formula, space group, system, theory, remark, E_surf [J/m2], experiment
intermetallic Mn2Zn5, C2/c, "(110)-oriented surface, 8.6 Å film", DFT (PBEsol), not the ground state, 1.48, -
intermetallic TaRh2Al, P4/mmm, "(110)-oriented surface, 8.1 Å film", HSE03, doubtful: it includes the strain energy of another functional's geometry, 2.57, -
lanthanum indium oxide (LaInO), P4/nmm, "(100)-oriented surface, 8.1 Å film", hybrid DFT (HSE06), doubtful: it includes the strain energy of another functional's geometry, 0.68, -
scandium molybdenum oxide (Sc2MoO6), P42/mnm, "(001)-oriented surface, 9.3 Å film", MACE-MPA-0 (machine-learned potential), -, 1.10, -
lanthanum platinum copper germanide (La2PtCuGe4), Amm2, "(010)-oriented surface, 8.7 Å film", N12, doubtful: it includes the strain energy of another functional's geometry, 1.20, -
bct Sn, I4/mmm, "(001)-oriented surface, 16.9 Å film", WC, doubtful: it includes the strain energy of another functional's geometry, 0.52, Sn (I41/amd): mean surface energy = 0.68 J/m² (at the melting point)
intermetallic Y2Pt4InGa, P-3m1, "(10-10)-oriented surface, 3.8 Å film", PET-OMAD-S (machine-learned potential), -, 1.81, -
strontium iridium arsenide (SrIr2As2), I4/mmm, "(100)-oriented surface, 6.1 Å film", DFT (PBEsol), -, 1.21, -